## ZnCuRhMg (Pmmm, orthorhombic)
r²SCAN results
nearest-neighbour bond length d(Mg–Cu): 2.64 angstrom
nearest-neighbour bond length d(Rh–Zn): 2.64 angstrom